GeSb3O6 [P21] was studied in r2SCAN+rVV10, where its mean atomic volume equals 15.6 Å³/atom. Within r2SCAN+rVV10, Ra6Pt2TlBi [Amm2] is found to have a ΔH_f of -0.66 eV/atom. Within r2SCAN+rVV10, Al₄As₂S₃ [#36] is found to have a density ρ of 2.92 g/cm³ and an E_coh per atom of 4.31 eV/atom. Rb₄BeP₂ [#166] was studied in an NMR calculation (GIPAW in r2SCAN-L), where its max. ³¹P CSA span Ω equals 146 ppm.